According to mBEEF, LaGaSe2 (Pm) (remark: doubtful: it includes the strain energy of another functional's geometry) has a formation energy of -1.4 eV/atom. According to hybrid DFT (HSE06), Ag1 In1 Sc1 Y1 (F-43m, #216) (remark: doubtful: it includes the strain energy of another functional's geometry) has a formation energy of -0.5 eV/atom. At the PET-OMat-S (machine-learned potential) level, Cu2HfS3 (P21/m) shows a formation energy of -0.9 eV/atom. According to DFT (r2SCAN), Ag2 Cu4 Pt1 (I4/mmm, #139) has a formation energy of 0.1 eV/atom. According to hybrid DFT (HSE06), S2 Se1 Sn5 Te2 (C2/m, #12) (remark: doubtful: it includes the strain energy of another functional's geometry) has a formation energy of -0.3 eV/atom. According to r²SCAN+D3(BJ)-ATM, Mg1 O8 Sc4 Zn1 (R3m, #160) has a formation energy of -3.4 eV/atom. According to TM, ZrNiAl-type YPdAl has a formation energy of -0.8 eV/atom. According to MS-B86bl, C1 Ge2 Si2 Sn1 (I-4m2, #119) has a formation energy of 0.4 eV/atom. According to DFT (r2SCAN), Al1 Na1 O6 Sn2 (R3, #146) has a formation energy of -2.2 eV/atom. According to PET-OMat-S (machine-learned potential), As2 Ga4 In1 Sb3 (R3m, #160) has a formation energy of -0.2 eV/atom. According to DFT (LDA), Al1 Cr1 Se3 (Cmc21, #36) (remark: doubtful: it includes the strain energy of another functional's geometry) has a formation energy of -0.6 eV/atom. According to DFT (r2SCAN), Ga3 In3 P8 Y2 (P3m1, #156) has a formation energy of -0.6 eV/atom. At the MACE-MPA-0 (machine-learned potential) level, Hf2 Mn1 W3 (R-3m, #166) shows a formation energy of -0.2 eV/atom. At the SevenNet-0 (machine-learned potential) level, Nb2 Ta4 W3 (P-3m1, #164) shows a formation energy of -0.1 eV/atom. According to DFT (LDA), cubic perovskite BaNbO3 (Pm-3m, #221) (remark: doubtful: it includes the strain energy of another functional's geometry) has a formation energy of -3.2 eV/atom. At the DFT (PBEsol) level, Cu3 O6 Sc1 Y2 (C2/m, #12) (remark: doubtful: it relaxed to a cell whose proportions differ from the given one's by over 8%) shows a formation energy of -2.4 eV/atom. At the AM05 level, Ga6N3PAs2 (P31m) (remark: doubtful: it includes the strain energy of another functional's geometry) shows a formation energy of -0.1 eV/atom. According to DFT (r2SCAN), In3 La6 Tl1 (Pmm2, #25) has a formation energy of -0.5 eV/atom. At the hybrid DFT (HSE06) level, Ga3 In3 La2 Sc4 (I4/mmm, #139) shows a formation energy of -0.6 eV/atom. At the r²SCAN+SOC level, Al3 Au1 Ca3 Ge2 (P-62m, #189) shows a formation energy of -0.7 eV/atom. According to DFT (PBEsol), Cu1 In3 Pd2 (P4/mmm, #123) has a formation energy of -0.3 eV/atom. At the TPSS level, Al2 As1 In2 P3 (P-4m2, #115) (remark: doubtful: it includes the strain energy of another functional's geometry) shows a formation energy of -0.4 eV/atom. According to MACE-MPA-0 (machine-learned potential), Br6 K2 La1 Rb1 (R3, #146) has a formation energy of -2.0 eV/atom. According to MS1, Be1 Mg1 Te4 Zn2 (P3m1, #156) has a formation energy of -0.5 eV/atom. According to PBEsol+SOC, ordered TaW0.5Mo0.5 (P4/mmm, #123) (remark: doubtful: it includes the strain energy of another functional's geometry) has a formation energy of -0.1 eV/atom. According to hybrid DFT (HSE06), Ca1 Si1 Zn1 (P63/mmc, #194) has a formation energy of -0.5 eV/atom. According to SOGGA, Pb1 Ra1 Se2 (R-3m, #166) has a formation energy of -1.2 eV/atom. At the MACE-MPA-0 (machine-learned potential) level, Ga4SbAsBi2 (I-4) shows a formation energy of -0.1 eV/atom. According to DFT (PBEsol), Mn1 Pt4 (I4/m, #87) (remark: not the ground state) has a formation energy of -0.2 eV/atom. According to hybrid DFT (HSE06), Cu3 Ge1 Sr2 (R-3m, #166) (remark: doubtful: it includes the strain energy of another functional's geometry) has a formation energy of -0.1 eV/atom. At the MS0 level, B4 Sc1 Ta1 (Immm, #71) (remark: doubtful: it includes the strain energy of another functional's geometry) shows a formation energy of -0.8 eV/atom. At the vdW-DF2 level, Ag2CS3 (P21/m) shows a formation energy of 0.0 eV/atom.